Within r2SCAN, cubic LuAlF6 (space group Fm-3m) (remark: doubtful) is found to have a hole eff. mass (directional harmonic avg.) of 6.939 m₀.
Within PBEsol, an I atom occupying a Te lattice site in tetragonal GaSiTe4 (space group I-4) (1 of 20 replaced) is found to have an electronic density of states near the Fermi level (within about 0.4 eV) of 0.512 states/eV per atom.
Mg3Pd3Ga2 (space group Cmcm) was studied in r2SCAN, where its cell parameter a equals 4.183 Å, its length of lattice vector b equals 9.937 Å, its length of lattice vector c equals 13.11 Å, its crystallographic density D_x equals 6.480 g/cm³, its mean nearest-neighbour distance equals 2.591 Å and its closest atom–atom distance equals 2.507 Å.
Rh3Co5 (space group I-4m2) was studied in PBEsol, where its theoretical electronic band gap equals 0.00 eV.
The (10-10) surface of Pb5CdS6 (space group P-3m1) (7.1 Å film) was studied in HSE06, where its theoretical smallest direct gap equals 1.582 eV.
TiMoCo3Pt3 (space group P-4m2) was studied in MACE-MPA-0 (machine-learned potential), where its cell volume per atom equals 13.8 A^3/atom.
Within HSE03, the (100) face of orthorhombic In5Ge (space group Cmmm) (thickness t = 10.6 Å) is found to have an electronic density of states near the Fermi level (within about 0.2 eV) of 0.319 states/eV per atom.
Within PET-OMAD-S (machine-learned potential), the (110) face of cubic HfPdCuGa (space group F-43m) (thickness t = 8.8 Å) is found to have a surface energy σ of 1.61 J/m^2.
Within PBEsol, SrZnGa (space group Imm2) is found to have an electronic density of states near the Fermi level (within about 0.4 eV) of 0.454 states/eV per atom.
Within MACE-MPA-0 (machine-learned potential), orthorhombic Fe8Co6MnNi (space group Fmmm) is found to have a transverse sound velocity v_t of the polycrystalline aggregate of 3.305 km/s and an elastic Debye temperature θ_D of 485.0 K.
The (001) face of orthorhombic RbSrCl3 (space group Pnma) (thickness t = 7.6 Å) was studied in r2SCAN, where its EA equals 1.68 eV.
Within r2SCAN, a Ti atom occupying a Ta lattice site in tetragonal Ta2Si (space group I4/mcm) (1 of 16 replaced) is found to have a cell parameter a of 6.164 Å, a length of lattice vector c of 5.043 Å, a ⟨d_NN⟩ (dopant site, 15-fold coordination) of 3.006 Å and a per-atom volume change ΔV/V_0 of -0.278 %.
monoclinic LuAg5 (space group C2/m) was studied in HSE06, where its theoretical electronic band gap equals 0.00 eV.
Within PBEsol, the (010) face of orthorhombic Pt2B (space group Fddd) (thickness t = 8.6 Å) is found to have a surface energy σ of 1.72 J/m^2.
Within PBEsol, a thin (100)-oriented layer of MnGe4Se5 (approx. thickness 9 Å, Pb instead of the outermost Ge) is found to have a net magnetization of 0.50 Bohr magnetons per atom.
The neutral Te self-interstitial in tetragonal Cd5Se4Te (space group I-4) (cell size N_atoms = 30) was studied in r2SCAN, where its maximum host-atom displacement Δr_max equals 1.439 Å.
The (10-10) face of hexagonal RbNiBr3 (space group P63/mmc) (thickness t = 18.8 Å) was studied in optPBE-vdW (remark: not the ground state), where its net magnetization equals 0.40 Bohr magnetons per atom.
A Ge atom occupying a Tl lattice site in cubic Li3Tl (space group Fm-3m) (1 of 8 replaced) was studied in r2SCAN, where its electronic density of states near the Fermi level (within about 0.4 eV) equals 0.356 states/eV per atom.
Within r2SCAN, Co5Pt2 (space group C2/m) is found to have a closest atom–atom distance of 2.530 Å.
Within AM05, a S atom occupying a Cl lattice site (12-fold site) in hexagonal Ba2SrCl6 (space group P-62m) (1 of 36 replaced) is found to have a net spin magnetisation per cell of 1 μB and a largest on-site spin moment of 0.802 μB.
A Sn atom occupying a Ge lattice site (8-fold site) in trigonal Pd25Ge9 (space group P-3) (1 of 9 replaced) was studied in PBEsol, where its electronic density of states near the Fermi level (within about 0.4 eV) equals 0.433 states/eV per atom.
The (010) face of orthorhombic BaCu2HfSe4 (space group I222) (thickness t = 11.5 Å) was studied in HSE06, where its ionization energy equals 6.22 eV.
Within r2SCAN, a Si atom occupying a Ga lattice site in tetragonal TaV2Ga (space group P4/mmm) (1 of 8 replaced) is found to have an energy of substitution of -0.59 eV.
Within PBEsol, the (010) surface of Ti2PtAl3 (space group Cmmm) (12.0 Å film) is found to have a WF of 4.15 eV.
Ba2Ag3PdZn4 (space group C222) was studied in HSE06, where its cell volume per atom equals 23.5 A^3/atom.
Within r2SCAN, triclinic AgAu3Hg4Se4 (space group P-1) (remark: doubtful: it relaxed to a cell whose proportions differ from the given one's by over 8%) is found to have a formation enthalpy of -0.14 eV/atom.
monoclinic In2Ga2S3Se3 (space group C2) was studied in PET-OMAD-S (machine-learned potential), where its bulk modulus B_0 equals 73 GPa.
Within vdW-DF2, Bi substituting for Te (next to 1 Cd and 5 Pb) in Pb5CdSe3Te3 (space group P1) (1 in 6) (remark: doubtful: it includes the strain energy of another functional's geometry) is found to have an energy of substitution of 1.63 eV.
Within PBEsol, an O atom occupying a N lattice site in cubic Fe7InN2 (space group Fm-3m) (1 of 8 replaced) is found to have an electronic density of states near the Fermi level (within about 0.4 eV) of 1.107 states/eV per atom, a spin polarization near E_F of -40.05 %, a net spin magnetisation per cell of 57.24 μB and a largest on-site spin moment of 2.993 μB.
Within GAM, a sheet of Lu2SnCl2 (space group P-3m1) (1 layer) (remark: doubtful: it includes the strain energy of another functional's geometry) is found to have a formation enthalpy of -0.97 eV/atom.
Within CHGNet 0.3.0 (machine-learned potential), the (10-11) surface of hcp Ni (space group P63/mmc) (5.6 Å film) is found to have a surface energy σ of 1.92 J/m^2. In the lab, Ni (Fm-3m) shows a mean surface energy of 2.3 J/m².
Within r2SCAN, the (001) face of cubic NbGe (space group P213) (thickness t = 7.6 Å) is found to have an electronic density of states near the Fermi level (within about 0.2 eV) of 0.566 states/eV per atom.